First-principles data

We ran PBEsol (partly with r2SCAN force constants) + T-matrix and Boltzmann transport on a gold-for-gallium substitution (AuGa) in beta-Ga₂O₃ (C2/m) (octahedral Ga position, charge q = 0, defect density 1e20 cm⁻³, isotropic average) (remark: the same calculation in r2SCAN missed its lab check; probably a little high, from the phonon mesh) and found that its phonon thermal conductivity degradation (T = 300 K) is 21 % and its excess thermal resistivity at 300 K is 15 m K/kW.